formula	symmetry	theory	remark	formation energy from the elements [eV per atom]
tetragonal CdZnSiGeAs₄	I4̄, tetragonal	SCAN	doubtful: it includes the strain energy of another functional's geometry	-0.17